Simulation summary

When Be2GeSiN4 in I-4 (temperature: 300, bands: hse06, carriers: holes, doping: 19) is calculated with AMSET (r2SCAN's bands fitted to HSE06's, with spin-orbit coupling), the hole POP scattering rate at 300 K (undoped crystal) is 8.0 per ps, the AMSET carrier mobility at a p-type doping level of 10¹⁹ cm⁻³ and T = 300 K is 40 cm² V⁻¹ s⁻¹, the AMSET electrical conductivity at 300 K for a hole concentration of 10¹⁹ cm⁻³ is 65 S/cm, the AMSET-predicted Seebeck coefficient α at n_h = 10¹⁹ cm⁻³ and T = 300 K is 399 μV/K and the ratio of the maximum p-type power factor along the best axis to the worst-axis power factor at the same carrier concentration (AMSET, 300 K) is 1.2.